PBEsol predicts that tetragonal CuAlTe₂ (copper aluminum telluride) in I4̄2d (temperature: 300) has a maximum directional κ_lat at T = 300 K from the phonon BTE with PBEsol force constants of 11.81 W/mK, a κ_l,avg (300 K, isotopically pure, BTE, PBEsol) of 12.00 W/mK, a relative contribution of four-phonon processes to the scattering of heat-carrying modes at 300 K, from the Boltzmann transport equation with the PBEsol functional of 18.5 %, a thermal-conductivity-weighted median phonon mean free path Λ_50 at 300 K (Boltzmann transport, PBEsol) of 267.7 nm, a κ_L along a at 300 K (PBEsol, phonon BTE) of 11.81 W/mK and a PBEsol phonon thermal conductivity in the b direction at 300 K from Boltzmann transport theory of 11.81 W/mK. Measurements on it find a thermal conductivity of 3.25 W/(m K) (chalcopyrite).